First-principles data

a short-circuited Ru(0001)/Hf₀.₅Zr₀.₅O₂(111)/Ru(0001) capacitor with a polar Pca2_1 film (6 cation planes thick, ordered alloy, hcp Ru strained to fit the film, abrupt single-domain model, polarization counted from cubic fluorite, with Ta in place of the metal of the electrode's first plane at its top interface) was studied in r²SCAN+rVV10 (remark: not checked against measurements; an electrode reconstructed; such voltages were far off in lab checks, mostly with the wrong sign), where its built-in potential difference at zero D field (electron SBH, top minus bottom) equals -0.62 V.
Within HSE06+D3(BJ), interstitial hydrogen close to the interface of a-HfO₂ on 1L WS₂ (depth 0.4 Å in 1L-WS₂ (from interface 1), 1 O neighbours at q = +1, 1 Hf neighbours at q = -1) (remark: one site in one model; this method missed its lab check) is found to have an isotropic HFCC (183W) of the atom with the largest spin population, charge state 0 of 37.9 MHz.
Within RPBE//rev-vdW-DF2, the reaction PH* → H* + P* on Al/Cu-terminated θ-CuAl2(101) is found to have an activation barrier relative to the adsorbed reactant of 0.53 eV.
The reaction O-H* + SiMe4 → O-SiMe3* + CH4 (first ligand exchange) on α-cristobalite SiO₂(101) with a single-silanol surface concentration of 4.9 × 10¹⁴ cm⁻² (lateral cell size 1.63 nm²) was studied in transition-state theory on rev-vdW-DF2//r²SCAN+rVV10 (remark: r2SCAN+rVV10 missed its lab check on barriers), where its base-10 logarithm of the forward reaction rate (s⁻¹ per vacant site) for the gaseous reactant at 1 Torr and 100 °C equals -17.1, its base-10 logarithm of the forward reaction rate (s⁻¹ per vacant site) for the gaseous reactant at 1 Torr and 200 °C equals -13.3, its base-10 logarithm of the forward reaction rate (s⁻¹ per vacant site) for the gaseous reactant at 1 Torr and 300 °C equals -10.8, its base-10 logarithm of the forward reaction rate (s⁻¹ per vacant site) for the gaseous reactant at 1 Torr and 400 °C equals -9.0, its decadic logarithm of the unimolecular rate constant (s⁻¹) for reaction of the adsorbed complex at 100 °C equals -11.2 and its decadic logarithm of the unimolecular rate constant (s⁻¹) for reaction of the adsorbed complex at 200 °C equals -6.4.
N out-diffusion at Sc-terminated ScSi(010) (axes c < a < b, the most weakly bound atom of an adsorbed layer of 10.3 N atoms/nm² (6 per cell), with the others left on the surface, from its most stable site up to 2.15 Å deep to that on the surface) was studied in RPBE + harmonic transition-state theory on rescaled rev-vdW-DF2 geometries and vibrations (remark: not checked against measurements), where its log10 k (k in s⁻¹) at 200 °C equals -0.6, its log10 k (k in s⁻¹) at 300 °C equals 1.8 and its log10 k (k in s⁻¹) at 400 °C equals 3.4.
Within HISS, B on Si's site with added H near the interface of pseudomorphic Si0.75Ge0.25 on Si(001) (depth in Si = 7.5 Å, relative to interface 1) (remark: one site in one model; a metastable level in HSE06; the passivant doesn't stay bonded at the defect; the same calculation in HSE06 missed its lab check) is found to have a thermodynamic charge-state transition energy (-1/-2) from the valence band top of Si₀.₇₅Ge₀.₂₅ of 0.69 eV.
The complex formed by a niobium dopant on a hafnium site and a nitrogen interstitial in baddeleyite-type hafnia (charge -1, spin 1/2, about C1 symmetry, nucleus: Hf with 7 O at 2.02 to 2.28 Å, 3.28 Å from the atom with the most spin) was studied in hybrid DFT (HSE06) (remark: hardly checked against measurements for such a metal; this charge is never the stable one; the isotropic part lacks core polarization), where its ¹⁷⁷Hf A-tensor eigenvalue of smallest magnitude equals 6.68 MHz, its intermediate-magnitude principal value of the ¹⁷⁷Hf hyperfine tensor equals 7.02 MHz and its ¹⁷⁷Hf HFC principal value Aii (greatest in magnitude) equals 7.59 MHz.
Within DFT (LDA), wurtzite GaN with Zn on 16.7% of the cation sites and Si on 16.7% of the cation sites ((0001) film at +2% biaxial strain, one quasi-random Ga32Zn8Si8N48 cell, lowest unconstrained path found for polarization reversal in 48 formula units) (remark: not checked against measurements) is found to have a ferroelectric switching barrier of 98.4 meV per formula unit.
An O atom (neighbours Ga at 1.82 Å (which has 4 O), Ga at 1.87 Å (4 O), In at 2.27 Å (6 O); 2.66 Å from the defect) at an O vacancy (charge +2; the missing O was bonded to 2 Ga and 1 Zn; nearest metals Ga at 2.5 Å, Zn at 2.7 Å, Ga at 2.7 Å, Ga at 2.9 Å and Ga at 3.1 Å) in a-InGaZnO (In:Ga:Zn = 1:2:1) was studied in r²SCAN ΔSCF (remark: not checked against measurements; a learned potential made the glass; without the cell's charged background, about 0.2 eV higher per unit of positive charge), where its O 1s XPS binding energy shift vs. the mean over O atoms in the defect-free film equals 0.53 eV.
TiCl* on Al₃Ti(110) (Al-terminated) with 10.7 C per nm² pre-adsorbed (lateral cell area: 1.4 nm²) was studied in rev-vdW-DF2 (remark: this method missed its lab check on clean surfaces; the surface itself rearranges; an adsorbed state may be short-lived; the layer has a lower arrangement that the search missed; may include a further rebuilding of the surface), where its formation energy referenced to solid Ti and gas-phase HCl and H₂ equals -3.69 eV.
Within DFT (r2SCAN), Mg on Sc's site next to Zr on Sc's site in cubic Sc2O3 in Ia-3 (in its lowest form at each charge) (remark: not checked against measurements) is found to have a relaxation volume in charge state 0 of 0.1 Å3, a lower bound over defect orientations of the formation energy change per unit tensile biaxial strain in the (001) plane, defect charge 0 of -2 meV/%, a (dE_f/dε_∥)_max over orientations, (001) biaxial strain, tension positive, q = 0 of 0 meV/%, a minimum ∂E_form/∂ε over orientations, uniaxial tension along [110] with lateral relaxation, charge state 0 of -6 meV/% and a strain derivative of the defect formation energy for uniaxial stress along [110] (tensile strain positive), charge state 0, maximum over defect orientations of 3 meV/%.
Within optB88-vdW//rev-vdW-DF2, Ir(100): cyclo[C(CHO)CHCHCHCH]* → cyclo[C(CO)CHCHCHCH]* + H* (remark: the same calculation in rev-vdW-DF2 missed its lab check) is found to have an activation barrier relative to the adsorbed reactant of 0.76 eV.
Within DD-r²SCAN, the complex formed by tin on a lattice site and a hydrogen interstitial in cubic diamond (carbon) (total magnetic moment 0 μB for q = +1 and 1 μB for q = 0) (remark: the pair isn't bound at some charges) is found to have an ε(+/0) − Ev of 2.78 eV and an Ec − ε(+/0) of 2.81 eV.
Within RPBE on rescaled r²SCAN geometries, a free-standing 0.44 nm thick (100) film of TaN in Fm-3m (2 atomic layers, 300 K, current along [001]) (remark: not checked against measurements) is found to have a ballistic conductance per unit width of 8.77 G₀/nm, a ballistic conductance normalised to cross-sectional area of 1.53 ×10¹⁵ S/m², a bulk-normalized ballistic conductance per area of 1.05 and a fraction of bulk conductivity at the same constant scattering time of 0.874.
Within ωB97M-V/SMD//B3LYP-D4, the second intermediate in the aqueous cleavage of the Si-O bond of Si(CH3)2F-OSiH3 (a cluster model of a low-k organosilicate) by water (3 further explicit waters, in pure water, associative path; at this point: adduct) is found to have a Wiberg bond index (WBI) for the Si-O bond to the departing group of 0.41, an IAO charge on the central Si atom of 1.71 e and a charge of the departing O atom in the intrinsic atomic orbital basis of -0.98 e.
A niobium dopant on a gallium site in monoclinic gallium(III) oxide (octahedrally coordinated Ga site, q = +2) was studied in PBEsol (partly with r²SCAN force constants) + T-matrix (remark: not checked against measurements; the defect's scattering is probably a little low; a charged defect's resonance can depend on the cell's size), where its lowest resonant phonon-scattering frequency, sharp or broad, from the scattering phase shifts equals 2.5 THz.
The reaction NH2* → NH* + H* (ligand's decomposition on a metal; following NH3 → NH2* + H) on adsorbate-free Rh(111) (lateral cell area of 0.99 nm²) was studied in transition-state theory on rev-vdW-DF2//r²SCAN+rVV10 (remark: not checked against measurements; its electronic state is in doubt; r2SCAN+rVV10's magnetism here may be an artefact), where its log10 of the rate constant in s⁻¹ at 100 °C equals 2.5, its log10 of the rate constant in s⁻¹ at 200 °C equals 4.7, its log10 of the rate constant in s⁻¹ at 300 °C equals 6.2 and its log10 of the rate constant in s⁻¹ at 400 °C equals 7.3.
diffusion of the interstitial B in bulk CsCl-type RhAl was studied in DFT (r2SCAN) (remark: not checked against measurements), where its migration activation energy equals 0.65 eV.
The complex formed by a silver dopant on a zinc site and a zinc-site vacancy in cubic zinc sulphide (charge -1, atom: Ag with 4 S at 2.46 to 3.08 Å, part of the defect) was studied in r²SCAN ΔSCF (remark: such values missed their lab check, which had only other elements), where its Ag 3d XPS chemical shift vs. Ag on the Zn site (q = -1) equals 0.47 eV, its initial-state contribution to the Ag 3d core-level shift relative to substitutional Ag on the Zn site in charge state -1 equals 0.36 eV and its final-state component of the Ag 3d CLS (vs. Ag_Zn with q = -1) equals 0.11 eV.
t-phase ZrO₂ (space group P42/nmc) with 3.12 cation% Si and 3.12 cation% Sn (σ = 0, single SQS configuration, Zr₃₀SiSnO₆₄) was studied in r²SCAN+rVV10 (remark: this method missed its lab check), where its energy above the polar orthorhombic phase (Pca2_1) equals -19.1 meV per formula unit.
Within r²SCAN+rVV10, the reaction Zr-O + H2S → Zr-SH + H-O of one molecule with one Zr-O bond in amorphous ZrO2 (at one 2.01 Å bond picked for a low transition state, with the attacked Zr bonded to 6 O, and the leaving O to 3 Zr at angles of 99° and 151° to the bond) (remark: a learned potential made the glass; other bonds change too; the highest of 2 saddles; the attacked bond doesn't fully break; a higher saddle may lie on the way) is found to have a ΔZPE‡ relative to the separated gas molecule and glass host of 0.08 eV.
Within HSE06 on r²SCAN geometries, an O atom (bonded to 4 Zn at 1.94 to 2.16 Å) in amorphous GaZnO_x (Ga/Zn = 1/5) (non-defective cell, melt-quench realization 7) (remark: such values missed their lab check; a learned potential made the glass) is found to have a ¹⁷O quadrupolar coupling constant C_Q of 2.63 MHz.
nitrogen diffusion along the Σ11 (113)[11̄0] symmetric tilt grain boundary in face-centered cubic copper was studied in DFT (PBEsol) (remark: the same calculation in r2SCAN missed its lab check), where its Q = E_f + Em along [11̄0] (E_f = 0 if no defect must form) equals 1.01 eV, its Q = E_f + Em along [332̄] (E_f = 0 if no defect must form) equals 1.26 eV, its activation energy in the easiest direction minus the bulk value equals -0.07 eV and its minimum Qgb plus segregation energy, relative to lattice diffusion equals -0.69 eV.
Within HISS, interstitial C near the interface of nitrided SiO2 on 4H-SiC(11-20) (7.3 Å into the 4H-SiC from interface 2, bonded to 1 C + 2 Si at charge +2, bonded to 1 C + 3 Si at charge -2, Fermi level at the VBM of 4H-SiC, against graphite) (remark: one site in one model; not checked against measurements) is found to have a ΔHf (q = +2) of 3.84 eV, a ΔHf (q = +1) of 4.85 eV, a ΔHf (q = 0) of 6.58 eV, a ΔHf (q = -1) of 9.72 eV and a ΔHf (q = -2) of 13.02 eV.
A titanium interstitial in ordered AlSb₀.₁₂₅As₀.₈₇₅ in F4̄3m (atomically ordered alloy) was studied in hybrid DFT (HSE06), where its r_min(Ti–Al), charge state q = +2 equals 2.69 Å and its r_min(Ti–Al), charge state q = +1 equals 2.65 Å.
Within HISS, a-In-Si-O (In:Si = 5:1) containing an H_i defect (site-averaged) (remark: a learned potential made the glass; not checked against measurements) is found to have a depth of the (+1/-1) level below the conduction band edge with only the hydride included in charge state -1 of -0.74 eV.
Within r²SCAN+rVV10, the reaction Si-Si + H2 → Si-H + H-Si of one molecule with one Si-Si bond in amorphous SiOₓ with x = 1.5 (modelled as Si44O66) (at one 2.41 Å bond picked as typical, with the attacked Si bonded to 4 Si, and the leaving Si to 2 O and 2 Si at angles of 102°, 110° and 118° to the bond) (remark: not checked against measurements; the glass is a bond-switching model) is found to have a pre-reactive complex energy relative to the separated reactants (free molecule and empty glass) of -0.14 eV.
A nitrogen dopant on an oxygen site in rutile stannic oxide (total magnetic moment 1 μB for q = 0 and 0 μB for q = -1) was studied in hybrid DFT (HSE06) (remark: such values missed their lab check), where its energy released on relaxing charge state 0 from the equilibrium geometry of charge state -1 to its own equals 1.03 eV, its HR factor, q = 0, starting at the q = -1 geometry equals 27, its accepting-mode phonon energy ħΩ for charge state 0, along the 0/-1 configuration coordinate equals 32 meV, its energy released on relaxing charge state -1 from the equilibrium geometry of charge state 0 to its own equals 1.03 eV, its HR factor, q = -1, starting at the q = 0 geometry equals 25 and its accepting-mode phonon energy ħΩ for charge state -1, along the 0/-1 configuration coordinate equals 34 meV.
Ga on Al's site next to Hf on Al's site in θ-Al2O3 in C2/m (charge 0, spin 1/2, on the Al site with 4 O at a mean 1.77 Å and the Al site with 6 O at a mean 1.93 Å, about C1 symmetry, nucleus: Al with 6 O at 1.79 to 2.01 Å, 3.06 Å from the atom with the most spin) was studied in r²SCAN on HSE06 geometries (remark: this charge is never the stable one; the isotropic part lacks core polarization), where its isotropic component of the aluminum-27 hyperfine interaction equals 65.0 MHz and its b(²⁷Al) = (A∥ − A_iso)/2 equals 2.35 MHz.
Within r²SCAN on r²SCAN+rVV10 geometries, a C atom (in CH5GaN; bonded to 3 H and Ga) of the adsorbed product of the step N-GaMe2* + NH3 → N-GaMe(NH2)* + CH4 (earlier: GaMe3 binds at N-H and loses Me as CH4) on GaN(101̄0) surface with every topmost Ga capped by one NH₂ and every topmost N by one H (coverage = 1.01/nm2) (remark: the product may have lower forms) is found to have a Bader charge on C in the ground state of -0.39 e, a final-state partial charge on C from Bader analysis, including the charge of the core hole of -1.20 e and an adsorbate's uptake of Bader electrons in response to core ionisation (overstates the charge transfer) of 0.21.
The reaction AsCl3(g) → AsCl2* + Cl* (dissociative adsorption; AsCl2 goes to the Si rest atom and Cl to the Si adatom) at an adatom and the nearest rest atom (bare Si and bare Si) on clean (111) surface of silicon in its 2×2 adatom reconstruction (lateral cell area of 1.54 nm²) was studied in r²SCAN+rVV10 (remark: this method missed its lab check on barriers; no saddle was found; the barrier from the intact adsorbed state is unknown), where its forward barrier from the beginning of the reaction path equals 0.00 eV.
Within rev-vdW-DF2, an ordered monolayer of the phosphonic acid C6H7O3P (R-PO(OH)2 → RPO3H* + ½ H2, R = phenyl) on (110) face of bare tantalum (4.35 molecules/nm², 2 per cell) (remark: not checked against measurements; a ring has leant over, and binds through its carbons; a proton has passed between the heads, so the equation gives their average form) is found to have a reaction energy per molecule relative to the uncoated surface and gas-phase molecules (negative = favorable) of -3.61 eV and an area-normalized reaction energy with respect to the uncoated substrate and the vapor (negative values favorable) of -15.7 eV/nm².